Simulation summary

Zr3Cu3C [Fd-3m, No. 227]
functional: r2SCAN meta-GGA
formation energy: -0.4 eV/atom

Eu3Si4P6 [P2_1/m, No. 11]
functional: r2SCAN meta-GGA
formation energy: -0.8 eV/atom

MoRu7 [P-6m2, No. 187]
functional: r2SCAN meta-GGA
formation energy: 0.0 eV/atom

Ca2ScNbO6 [P21/c]
functional: r2SCAN meta-GGA
formation energy: -3.4 eV/atom

LiBeAsO4 [R3, No. 146]
functional: r2SCAN meta-GGA
formation energy: -2.1 eV/atom

PmCu [Cmcm, No. 63]
functional: r2SCAN meta-GGA
formation energy: -0.2 eV/atom

CuCrTeO6 [P4_2nm, No. 102]
functional: r2SCAN meta-GGA
formation energy: -1.3 eV/atom

Dy2Ni2Al [Immm]
functional: r2SCAN meta-GGA
formation energy: -0.6 eV/atom

MgAs2 [I4_122, No. 98]
functional: r2SCAN+rVV10
formation energy: -0.4 eV/atom

Ti4Al3 [I4/mmm, No. 139]
functional: r2SCAN+rVV10
formation energy: -0.4 eV/atom

Zr3Fe4Sn4 [Pnma]
functional: r2SCAN meta-GGA
formation energy: -0.3 eV/atom

Ba3Fe2O6 [P21/c]
functional: r2SCAN+U
formation energy: -2.4 eV/atom

MgCoGa [Imma, No. 74]
functional: DFT (PBEsol)
formation energy: -0.2 eV/atom

SbF3 [Ama2, No. 40]
functional: r2SCAN+rVV10
formation energy: -2.5 eV/atom
measured: formation enthalpy -909 kJ/mol (298 K)

NaTiF4 [Pbcn, No. 60]
functional: r2SCAN+U+rVV10
formation energy: -3.5 eV/atom

Ba3Al2O5F2 [I4/mmm, No. 139]
functional: r2SCAN meta-GGA
formation energy: -3.4 eV/atom